Computed values

According to r²SCAN+rVV10, a free-standing (001) film of 6 cation layers cut from polar orthorhombic (Pca21) ZrO2 (polar axis c, 1×2 cell, with 2 × (OH⁻ added on the positive face and H⁺ added on the negative face), doped with 1 Al for Zr and 1 F for O per 53 Å² cell, dopants in the outermost cation layer at the polarization's positive face) (remark: not checked against measurements) has an average ECN of Al of 4.9, an average bond length d_avg at the Al site of 1.847 Å, a mean net atomic charge of Al from Bader analysis of 2.50 e, a mean count of cations coordinating F of 2, an average bond length d_avg at the F site of 2.020 Å and a mean net atomic charge of F from Bader analysis of -0.85 e.